First-principles data

| crystal | system | theory | remark | Si 2p3/2 core ionization energy (relative to the vacuum level of the surface with no adsorbate, calibrated using one experimental peak) [eV] | Si 2p3/2 CLS relative to the substrate component [eV] |
|---|---|---|---|---|---|
| a-SiO2 functionalized with OH at 4.1 groups/nm² | Si atom (in SiH2; bonded to 2 H, and to O and Si of the surface) of reacted SiH2 (inserted into a surface Si-O bond), at a coverage of 0.69/nm² | HSE06 ΔSCF on r²SCAN+rVV10 geometries | its lab check passed, but had no case like this; one small patch, and a learned potential made the glass; the surface is metastable, as it has a lower form; other products may be lower | 107.15 | -1.77 |